Relaxed structures from a DFT study of the reaction AlCl3(g) → AlCl2* + Cl* (dissociative adsorption) at the two atoms of one dimer (bare Ge and bare Ge) on otherwise H-covered Ge(001)-2×1

They can include metastable forms and reference structures, such as a clean host or a free molecule. Learned potentials proposed many of the starting structures, and made any amorphous part.

A slab (AlCl3Ge112H46), relaxed in r2SCAN+rVV10 with the first 64 atoms held:
162
Lattice="16.001 0 0 0 16.001 0 0 0 25" pbc="T T F"
H 2 0.829 6
H 6 0.829 6
H 10.001 0.829 6
H 14.001 0.829 6
H 2 3.171 6
H 6 3.171 6
H 10.001 3.171 6
H 14.001 3.171 6
H 2 4.829 6
H 6 4.829 6
H 10.001 4.829 6
H 14.001 4.829 6
H 2 7.171 6
H 6 7.171 6
H 10.001 7.171 6
H 14.001 7.171 6
H 2 8.83 6
H 6 8.83 6
H 10.001 8.83 6
H 14.001 8.83 6
H 2 11.172 6
H 6 11.172 6
H 10.001 11.172 6
H 14.001 11.172 6
H 2 12.83 6
H 6 12.83 6
H 10.001 12.83 6
H 14.001 12.83 6
H 2 15.172 6
H 6 15.172 6
H 10.001 15.172 6
H 14.001 15.172 6
Ge 2 2 7
Ge 6 2 7
Ge 10.001 2 7
Ge 14.001 2 7
Ge 2 6 7
Ge 6 6 7
Ge 10.001 6 7
Ge 14.001 6 7
Ge 2 10.001 7
Ge 6 10.001 7
Ge 10.001 10.001 7
Ge 14.001 10.001 7
Ge 2 14.001 7
Ge 6 14.001 7
Ge 10.001 14.001 7
Ge 14.001 14.001 7
Ge 0 2 8.414
Ge 4 2 8.414
Ge 8.001 2 8.414
Ge 12.001 2 8.414
Ge 0 6 8.414
Ge 4 6 8.414
Ge 8.001 6 8.414
Ge 12.001 6 8.414
Ge 0 10.001 8.414
Ge 4 10.001 8.414
Ge 8.001 10.001 8.414
Ge 12.001 10.001 8.414
Ge 0 14.001 8.414
Ge 4 14.001 8.414
Ge 8.001 14.001 8.414
Ge 12.001 14.001 8.414
Ge 4.029 0 9.822
Ge 7.963 0 9.824
Ge 12.031 0 9.823
Ge 15.971 0 9.824
Ge 4.032 4 9.822
Ge 7.965 4.005 9.829
Ge 12.037 4 9.819
Ge 15.978 4 9.82
Ge 4.029 8 9.824
Ge 7.95 8.001 9.823
Ge 12.032 8 9.819
Ge 15.978 8.001 9.822
Ge 4.032 12.001 9.822
Ge 7.965 11.996 9.829
Ge 12.036 12.001 9.818
Ge 15.978 12.001 9.82
Ge 9.996 0 11.145
Ge 10.011 3.992 11.147
Ge 9.993 8 11.132
Ge 10.009 12.008 11.146
Ge 2 0 11.152
Ge 2.004 4.002 11.154
Ge 2.002 8 11.159
Ge 2.004 11.999 11.154
Ge 5.994 0 11.322
Ge 13.999 0 11.32
Ge 5.993 4.004 11.329
Ge 14.007 3.988 11.31
Ge 5.987 8.001 11.335
Ge 14.002 8.001 11.31
Ge 5.993 11.997 11.329
Ge 14.006 12.013 11.311
Ge 2 2.001 12.514
Ge 9.994 1.996 12.513
Ge 2.01 5.999 12.521
Ge 9.956 6.011 12.507
Ge 2.01 10.002 12.521
Ge 9.956 9.989 12.507
Ge 2 14 12.514
Ge 9.993 14.004 12.512
Ge 5.99 1.999 12.785
Ge 14.004 1.998 12.785
Ge 5.978 5.999 12.799
Ge 14.028 5.995 12.758
Ge 5.978 10.002 12.8
Ge 14.029 10.006 12.759
Ge 5.99 14.001 12.785
Ge 14.004 14.003 12.785
Ge 0.119 2 14.075
Ge 3.875 2.005 14.081
Ge 8.109 2.003 14.07
Ge 11.88 1.995 14.066
Ge 11.917 5.938 14.054
Ge 0.122 5.995 14.071
Ge 3.872 6.008 14.107
Ge 8.091 6.025 14.087
Ge 0.122 10.006 14.071
Ge 3.873 9.993 14.107
Ge 8.091 9.976 14.087
Ge 11.917 10.064 14.056
Ge 0.119 14.001 14.075
Ge 3.875 13.996 14.081
Ge 8.109 13.998 14.07
Ge 11.88 14.007 14.065
Ge 11.025 8.001 14.963
Ge 0.751 0 15.336
Ge 3.246 0 15.337
Ge 8.742 0 15.331
Ge 11.238 0 15.335
Ge 0.75 3.997 15.339
Ge 8.711 4.011 15.336
Ge 11.201 3.976 15.337
Ge 0.732 8 15.327
Ge 0.75 12.003 15.339
Ge 8.711 11.99 15.337
Ge 11.2 12.026 15.337
Ge 3.246 4 15.354
Ge 3.222 8.001 15.371
Ge 3.246 12.001 15.354
Ge 8.593 8 15.467
H 0.209 -0.001 16.775
H 3.778 0.001 16.779
H 8.21 -0.001 16.773
H 11.778 0 16.774
H 0.195 4 16.772
H 3.768 3.984 16.797
H 8.217 3.985 16.786
H 11.782 4.023 16.758
H 0.166 8 16.757
H 3.696 8.002 16.822
H 0.196 12 16.773
H 3.769 12.019 16.796
H 8.217 12.015 16.787
H 11.782 11.982 16.759
Cl 6.102 6.234 17.395
Cl 6.107 9.763 17.408
Al 7.301 7.996 17.631
Cl 8.573 7.988 19.315

A slab (AlCl3Ge112H46), relaxed in r2SCAN+rVV10 with the first 64 atoms held:
162
Lattice="16.001 0 0 0 16.001 0 0 0 25" pbc="T T F"
H 2 0.829 6
H 6 0.829 6
H 10.001 0.829 6
H 14.001 0.829 6
H 2 3.171 6
H 6 3.171 6
H 10.001 3.171 6
H 14.001 3.171 6
H 2 4.829 6
H 6 4.829 6
H 10.001 4.829 6
H 14.001 4.829 6
H 2 7.171 6
H 6 7.171 6
H 10.001 7.171 6
H 14.001 7.171 6
H 2 8.83 6
H 6 8.83 6
H 10.001 8.83 6
H 14.001 8.83 6
H 2 11.172 6
H 6 11.172 6
H 10.001 11.172 6
H 14.001 11.172 6
H 2 12.83 6
H 6 12.83 6
H 10.001 12.83 6
H 14.001 12.83 6
H 2 15.172 6
H 6 15.172 6
H 10.001 15.172 6
H 14.001 15.172 6
Ge 2 2 7
Ge 6 2 7
Ge 10.001 2 7
Ge 14.001 2 7
Ge 2 6 7
Ge 6 6 7
Ge 10.001 6 7
Ge 14.001 6 7
Ge 2 10.001 7
Ge 6 10.001 7
Ge 10.001 10.001 7
Ge 14.001 10.001 7
Ge 2 14.001 7
Ge 6 14.001 7
Ge 10.001 14.001 7
Ge 14.001 14.001 7
Ge 0 2 8.414
Ge 4 2 8.414
Ge 8.001 2 8.414
Ge 12.001 2 8.414
Ge 0 6 8.414
Ge 4 6 8.414
Ge 8.001 6 8.414
Ge 12.001 6 8.414
Ge 0 10.001 8.414
Ge 4 10.001 8.414
Ge 8.001 10.001 8.414
Ge 12.001 10.001 8.414
Ge 0 14.001 8.414
Ge 4 14.001 8.414
Ge 8.001 14.001 8.414
Ge 12.001 14.001 8.414
Ge 4.034 0 9.824
Ge 7.97 0 9.822
Ge 12.034 0 9.822
Ge 15.971 0 9.821
Ge 4.026 3.999 9.819
Ge 7.969 4.001 9.822
Ge 12.035 4.001 9.822
Ge 15.969 4 9.821
Ge 4.029 8 9.823
Ge 7.975 8.001 9.826
Ge 12.036 8 9.826
Ge 15.968 8.001 9.823
Ge 4.026 12.002 9.819
Ge 7.968 12 9.822
Ge 12.034 12 9.823
Ge 15.968 12.001 9.821
Ge 2.001 0 11.148
Ge 10 0 11.147
Ge 1.998 4 11.149
Ge 10.002 3.995 11.146
Ge 1.998 8.001 11.15
Ge 1.998 12.002 11.149
Ge 10 12.005 11.148
Ge 10.005 8 11.159
Ge 6.004 0 11.325
Ge 14.004 0 11.317
Ge 5.995 3.99 11.312
Ge 14.003 4 11.32
Ge 6.003 8.001 11.318
Ge 14.003 8 11.326
Ge 5.995 12.011 11.312
Ge 14.003 12 11.321
Ge 2.001 2 12.512
Ge 10.003 1.998 12.511
Ge 1.996 6 12.512
Ge 10.018 5.994 12.521
Ge 1.996 10.002 12.511
Ge 10.017 10.005 12.523
Ge 2.001 14.002 12.512
Ge 10.002 14.003 12.511
Ge 6.004 2 12.789
Ge 14.004 1.998 12.779
Ge 5.978 5.991 12.767
Ge 14.003 5.997 12.786
Ge 5.978 10.011 12.767
Ge 14.004 10.004 12.786
Ge 6.004 14.001 12.789
Ge 14.004 14.003 12.779
Ge 0.119 2 14.071
Ge 3.882 1.999 14.073
Ge 8.127 1.999 14.078
Ge 11.887 2 14.064
Ge 8.093 5.927 14.054
Ge 0.118 6 14.074
Ge 3.874 5.999 14.074
Ge 11.898 6.004 14.093
Ge 0.119 10.002 14.074
Ge 3.874 10.003 14.074
Ge 11.899 9.996 14.095
Ge 8.092 10.073 14.057
Ge 0.119 14.002 14.07
Ge 3.882 14.002 14.073
Ge 8.126 14.003 14.078
Ge 11.887 14.001 14.064
Ge 8.886 7.999 15.071
Ge 0.752 0 15.333
Ge 3.247 0 15.335
Ge 8.765 0 15.337
Ge 11.26 0 15.328
Ge 0.752 3.999 15.334
Ge 3.247 3.998 15.335
Ge 11.28 3.992 15.347
Ge 0.75 8.001 15.335
Ge 3.246 8.001 15.334
Ge 0.753 12.003 15.333
Ge 3.248 12.004 15.335
Ge 11.28 12.009 15.347
Ge 8.785 3.979 15.362
Ge 11.37 8 15.422
Ge 8.786 12.022 15.363
H 0.215 0 16.774
H 3.784 0.001 16.775
H 8.228 0 16.778
H 11.8 0 16.768
H 0.22 3.994 16.776
H 3.784 4.002 16.776
H 8.225 4.003 16.791
H 11.818 3.959 16.781
H 0.214 8.001 16.776
H 3.786 8.001 16.774
H 0.223 12.007 16.776
H 3.785 12.001 16.776
H 8.225 11.998 16.792
H 11.819 12.044 16.781
Cl 8.448 7.986 17.436
Al 10.738 7.998 17.825
Cl 11.137 6.195 18.841
Cl 11.116 9.809 18.832
